Computed values

Crystal; Case; Method; Remark; Solution energy (taking up monoclinic TaON and giving off monoclinic HfO2) [eV per Ta]; Δ(E_vac,near − E_vac,far) on doping (faces near to and far from the dopants) [eV]
unsupported 6-cation-layer HfO₂ (101) slab cleaved from the tetragonal P42/nmc phase; indexed on a 3.6 × 3.6 × 5.2 Å cell, bare, doped with 1 Ta for Hf and 1 N for O per 45 Å² cell, dopants in the outermost cation layer; LDA on r2SCAN+rVV10 geometries; "not checked against measurements; the doped film is only metastable"; 0.365; 0.06